{"formula": "amorphous Al2O3 with 7.2 OH per nm²", "case": "surface Al atom (bonded to 4 O; 2.9 Å below the adsorbate-free surface's top heavy atom) beside reacted CF2 (turned into CH2F2O (with H2O from the slab, with no bond to the surface)), coverage 0.90 per nm²", "xc": "r²SCAN ΔSCF on r²SCAN+rVV10 geometries", "remark": "its lab check passed, but had no case like this; one small patch, and a learned potential made the glass; the surface is metastable, as it has a lower form; other products may be lower", "core-level Al 2p3/2 binding-energy shift (relative to the substrate's own line) [eV]": 0.33, "initial-state part of the Al 2p3/2 shift (relative to the substrate's own line) [eV]": 0.10, "final-state (screening) part of the Al 2p3/2 shift (relative to the substrate's own line) [eV]": 0.23}